La2Pt6Al [R-3m, no. 166] by r²SCAN => bulk modulus B 164 GPa
LiBiO2(001) surface [P4/nmm, no. 129] by r²SCAN+rVV10 => ionization potential 4.47 eV
güggenite (Cu2MgO3) by r²SCAN+U => net spin moment 0.00 μ_B/atom
HgZnTe2 [P-4m2] by r²SCAN+rVV10 => shear elastic modulus 18 GPa, Young's modulus 48 GPa
RbHf2(AsO4)3 [R-3c, no. 167] by DD-RSH-CAM with spin-orbit coupling => calculated DD-RSH-CAM minimum direct gap minus fundamental gap 0.00 eV
Y3Cu11 [Immm], (013) surface by r²SCAN => specific surface energy 1.50 J m-2
MgHgTe2 [I-42d] by HSE06+D3 => net spin moment 0.00 μ_B/atom
AgGaTeS [Cc, no. 9] by HSE => calculated VBM–CBM gap 1.58 eV